{"formula": "zero-dimensional perovskite tetracesium lead hexabromide", "case": "In atom occupying a Pb lattice site, 1 in 4", "xc": "r²SCAN+rVV10", "net spin moment of the cell [μB]": 1, "largest spin moment on one atom [μB]": 0.389}
{"formula": "Tl2PdHg2Cl8", "sg": "C2/m", "case": "Ca substituting for Tl, 1 in 4", "xc": "TASK", "net spin moment of the cell [μB]": 0.988}
{"formula": "Cd₅ZnSe₅Te", "sg": "Pmm2", "case": "In atom occupying a Cd lattice site (site 5 of 5), 1 in 10", "xc": "r2SCAN", "remark": "doubtful", "net spin moment of the cell [μB]": 0.115, "largest spin moment on one atom [μB]": 0.029}
{"formula": "CrIr₇", "sg": "Fm3̄m", "case": "Pd atom occupying an Ir lattice site (next to 12 Ir), 1 in 28", "xc": "HSE06", "remark": "doubtful", "net spin moment of the cell [μB]": 7.418}